Simulation summary

Formula  System  Functional  Remark  Result
a-In-Ga-O (cation ratio In:Ga = 1:5)  Ga atom (bonded to 5 O; 2.42 Å from the defect) at interstitial H (charge -1; as H on metal; nearest metals Ga at 1.6 Å, Ga at 2.3 Å, Ga at 2.4 Å, Ga at 2.9 Å and In at 3.2 Å)  HSE06 on r2SCAN geometries  such values missed their lab check; a learned potential made the glass; usually not the lowest form at this charge  NQCC C_Q for Ga-71 20.9 MHz
a-Ga-Zn-O (cation ratio Ga:Zn = 2:1)  Ga atom (bonded to 5 O; to 4 O without the defect; 3.00 Å from the defect) at an O vacancy holding two H (charge 0; as two H on metals; the missing O was bonded to 2 Ga and 1 Zn; nearest metals Ga at 1.7 Å, Zn at 1.8 Å, Ga at 2.1 Å, Ga at 3.0 Å and Ga at 3.3 Å)  r²SCAN  such values missed their lab check; a learned potential made the glass  NQCC C_Q for Ga-71 -11.7 MHz; asymmetry parameter of the nuclear quadrupole interaction 0.46
a-Ga-Zn-O (cation ratio Ga:Zn = 5:1)  Ga atom (bonded to 5 O; 3.15 Å from the defect) at an O vacancy (charge +2; the missing O was bonded to 3 Ga; nearest metals Ga at 1.8 Å, Ga at 2.0 Å, Ga at 2.4 Å, Ga at 3.2 Å and Ga at 3.2 Å)  HSE06 on r2SCAN geometries  such values missed their lab check; a learned potential made the glass  NQCC C_Q for Ga-71 -15.1 MHz
a-In-Ga-O (cation ratio In:Ga = 1:2)  Ga atom (bonded to 5 O; 2.62 Å from the defect) at an O vacancy (charge +2; the missing O was bonded to 1 In and 2 Ga; nearest metals Ga at 2.1 Å, In at 2.1 Å, Ga at 2.2 Å, Ga at 2.6 Å and Ga at 3.4 Å)  HSE06 on r2SCAN geometries  such values missed their lab check; a learned potential made the glass; the sign means little, as η is near 1  NQCC C_Q for Ga-71 -6.1 MHz
a-In-Ga-O (cation ratio In:Ga = 1:1)  Ga atom (bonded to 4 O; 3.17 Å from the defect) at an O vacancy (charge +2; the missing O was bonded to 3 Ga; nearest metals Ga at 2.0 Å, Ga at 2.2 Å, Ga at 2.3 Å, Ga at 3.2 Å and In at 3.5 Å)  LAK on r2SCAN geometries  such values missed their lab check; a learned potential made the glass; the sign means little, as η is near 1  NQCC C_Q for Ga-71 -10.1 MHz
amorphous Ga-Zn oxide (Ga:Zn = 1:1)  Ga atom (bonded to 4 O; 3.05 Å from the defect) at an O vacancy (charge +2; the missing O was bonded to 2 Ga and 1 Zn; nearest metals Ga at 3.0 Å, Zn at 3.0 Å, Ga at 3.0 Å, Ga at 3.0 Å and Ga at 3.7 Å)  HSE06 on r2SCAN geometries  such values missed their lab check; a learned potential made the glass; includes a lasting rearrangement of the glass; the sign means little, as η is near 1  NQCC C_Q for Ga-71 25.7 MHz
a-Ga-Zn-O (cation ratio Ga:Zn = 1:5)  Ga atom (bonded to 4 O at 1.83 to 1.86 Å) (the lower in coupling of 2 such), non-defective cell, melt-quench realization 4  r2SCAN with semicore states  such values missed their lab check; a learned potential made the glass  NQCC C_Q for Ga-71 -18.4 MHz
glassy Ga₂O₃  Ga atom (neighbours O at 1.92, 1.93, 2.00 and 2.09 Å; H at 1.56 Å; nearest metal Ga at 2.92 Å; 1.56 Å from the defect) at an O vacancy with one H 3.0 Å away (charge -1; as H on metal; the missing O was bonded to 3 Ga; the metals nearest to the vacant site are Ga at 1.0 Å, Ga at 1.8 Å, Ga at 2.5 Å, Ga at 3.0 Å and Ga at 3.2 Å)  HSE06 on r2SCAN geometries  such values missed their lab check; a learned potential made the glass; metals trap two of the electrons; includes a lasting rearrangement of the glass  NQCC C_Q for Ga-71 -27.8 MHz; asymmetry parameter of the nuclear quadrupole interaction 0.10
amorphous In-Ga oxide (In:Ga = 2:1)  Ga atom (bonded to 5 O; 3.53 Å from the defect) at an O vacancy (charge 0; the missing O was bonded to 2 In and 1 Ga; nearest metals In at 1.7 Å, Ga at 1.9 Å, In at 2.4 Å, In at 3.4 Å and In at 3.4 Å)  r²SCAN  such values missed their lab check; a learned potential made the glass; it may ionize in a larger cell  NQCC C_Q for Ga-71 14.4 MHz; asymmetry parameter of the nuclear quadrupole interaction 0.49
amorphous In-Ga-Zn oxide (In:Ga:Zn = 1:3:6)  Ga atom (with a share of the trapped electrons; neighbours O at 1.89, 1.90 and 2.04 Å; nearest metal Zn at 2.61 Å; 1.52 Å from the defect) at an O vacancy (charge 0; the missing O was bonded to 2 Ga and 2 Zn; nearest metals Ga at 1.5 Å, Zn at 1.6 Å, Zn at 2.3 Å, Ga at 2.7 Å and Ga at 3.5 Å)  HSE06 on r2SCAN geometries  such values missed their lab check; a learned potential made the glass  NQCC C_Q for Ga-71 24.0 MHz; asymmetry parameter of the nuclear quadrupole interaction 0.68
amorphous In-Ga-Zn oxide (In:Ga:Zn = 2:3:1)  Ga atom (bonded to 4 O at 1.83 to 1.91 Å), defect-free, quenched sample 8  LAK on r2SCAN geometries  such values missed their lab check; a learned potential made the glass; the sign means little, as η is near 1  NQCC C_Q for Ga-71 16.2 MHz
non-crystalline In–Ga–Zn oxide with [In]:[Ga]:[Zn] = 1:1:2  Ga atom (bonded to 4 O; 3.07 Å from the defect) at an O vacancy (charge +2; the missing O was bonded to 1 In and 2 Zn; nearest metals Zn at 2.0 Å, Zn at 2.4 Å, In at 2.7 Å, Ga at 3.1 Å and Ga at 3.5 Å)  HSE06 on r2SCAN geometries  such values missed their lab check; a learned potential made the glass  NQCC C_Q for Ga-71 33.5 MHz
non-crystalline In–Ga–Zn oxide with [In]:[Ga]:[Zn] = 3:2:1  Ga atom (bonded to 5 O; 2.55 Å from the defect) at an O vacancy holding one H (charge +1; as H on metal; the missing O was bonded to 1 In, 1 Ga and 2 Zn; nearest metals In at 2.0 Å, Zn at 2.1 Å, Zn at 2.3 Å, Ga at 2.5 Å and In at 3.6 Å)  HSE06 on r2SCAN geometries  such values missed their lab check; a learned potential made the glass; includes a lasting rearrangement of the glass  NQCC C_Q for Ga-71 -15.2 MHz
non-crystalline In–Ga–Zn oxide with [In]:[Ga]:[Zn] = 1:4:1  Ga atom (bonded to 5 O; 3.97 Å from the defect) at interstitial H (charge -1; as a hydroxyl; nearest metals Ga at 2.5 Å, Zn at 2.5 Å, Ga at 2.5 Å, Ga at 2.5 Å and Ga at 2.7 Å)  HSE06 on r2SCAN geometries  such values missed their lab check; a learned potential made the glass; metals trap two of the electrons, and in HSE06 such forms are almost never as stable as charge +1; includes a lasting rearrangement of the glass  NQCC C_Q for Ga-71 17.1 MHz
non-crystalline In–Ga–Zn oxide with [In]:[Ga]:[Zn] = 1:3:2  Ga atom (with a share of the trapped electrons; neighbours O at 1.92, 1.93 and 1.94 Å; nearest metal Zn at 2.56 Å; 1.55 Å from the defect) at an O vacancy (charge 0; the missing O was bonded to 2 Ga and 2 Zn; nearest metals Zn at 1.5 Å, Ga at 1.5 Å, Zn at 2.3 Å, Ga at 2.3 Å and Ga at 3.5 Å)  LAK on r2SCAN geometries  such values missed their lab check; a learned potential made the glass  NQCC C_Q for Ga-71 -18.5 MHz; asymmetry parameter of the nuclear quadrupole interaction 0.72